* Nb6Pt3Cu2Ni (C2/m): r2SCAN+rVV10 formation enthalpy -0.37 eV/atom
* GeSn₂Te₃ (C2/m): GGA-PBEsol cell volume per atom 29.2 Å3/atom